DFT results

Within DFT (LDA), barium metaplumbate (R3m) is found to have a lowest optical phonon frequency at Γ (imaginary shown as negative) of 51.40 cm⁻¹.
Within DFT-r2SCAN, the Sc-Pd-Ga compound Sc2PdGa3 (P3m1) is found to have a lowest optical phonon frequency at Γ (imaginary shown as negative) of 106.7 cm⁻¹.
Within DFT-PBEsol, the Fe-Pt-Mn compound Fe2Pt3Mn (C2/m) (remark: not the ground state) is found to have a lowest optical phonon frequency at Γ (imaginary shown as negative) of 86.44 cm⁻¹.
Within HISS, γ′-Ni3Al (Pm-3m) (+2.4% biaxial strain in the (110) plane) is found to have a lowest optical phonon frequency at Γ (imaginary shown as negative) of 205.0 cm⁻¹.
SnGeSi4 (P3m1) was studied in PET-OMAD-S (machine-learned potential), where its lowest optical phonon frequency at Γ (imaginary shown as negative) equals 34.67 cm⁻¹.
H5NBr2 (Imm2) was studied in vdW-DF3-opt2, where its lowest optical phonon frequency at Γ (imaginary shown as negative) equals 63.23 cm⁻¹.
Within DFT-PBEsol, the Hf-Ti-Ir compound Hf3TiIr4 (Imm2) (under biaxial strain of -1.5% in the (100) plane, other dimensions fixed) is found to have a lowest optical phonon frequency at Γ (imaginary shown as negative) of 73.96 cm⁻¹.
Within DFT-r2SCAN, silica (P21/c) (under biaxial strain of +1.5% in the (100) plane, other dimensions fixed) is found to have a lowest optical phonon frequency at Γ (imaginary shown as negative) of 27.50 cm⁻¹, an average high-frequency dielectric constant of 2.149 and a static refractive index n(0) averaged over directions of 1.466. Measurements on unstrained SiO2 (amorphous) find an electronic permittivity of 2.13 (293 K, square of refractive index). Measurements on unstrained SiO2 (quartz, P3121) find a refractive index of 1.54 (at 633 nm).